compound & symmetry & method & remark & largest atomic moment [μB] & magnetisation [T] & size of the spin polarisation at Fermi level [%] & lead of parallel spins over the best other order [meV per magnetic atom] \\
\hline
Hf5Fe2Cu & P63/mmc & r2SCAN & the magnetic order is undecided & 0.74 & 0.00 & 0.00 & -2 \\